Computed values

Within r2SCAN+rVV10, orthorhombic RbKAu₂Te₂ (space group Pmma) is found to have a formation enthalpy of -0.7 eV per atom. Within r2SCAN meta-GGA, Mo2Tc3N3 (space group P-6m2) is found to have a formation enthalpy of -0.3 eV per atom. Li4YbAs2 (space group R-3m) was studied in DFT (PBEsol), where its formation enthalpy equals -0.8 eV per atom. NiBe3 (space group I4/mmm) (no spin) was studied in r2SCAN meta-GGA, where its formation enthalpy equals -0.3 eV per atom.